First-principles data

We ran DFT-PBE on an atomically thin sheet of B2CSe in R3m (3 monolayers) and found that its ionisation energy is 3.84 eV. We ran PET-OMat-S (machine-learned potential) on Pd2Au3CuSbSi3 in Pm and found that its heat of formation is -0.08 eV/atom. We ran hybrid DFT (HSE06) on the (11-20) face of ZrSiC2 in P3m1 (8.2 Å thin film) (remark: doubtful: the cells may differ in a second way, such as a distortion that only some of them made, so their differences needn't come from the stated change) and found that its conduction band minimum below the vacuum level is 2.81 eV. We ran DFT (r2SCAN) on a substitutional Sb impurity at the N site (Sb_N) in layered hexagonal ScN (1 of 16 replaced) and found that its energy of substitution is 7.86 eV.